Calculated properties

InAlPSb (space group R3m), (11-20) surface, 8.6 Å film / PBE+D3(BJ) (remark: doubtful: it includes the strain energy of another functional's geometry) / specific surface energy: 0.73 J/m^2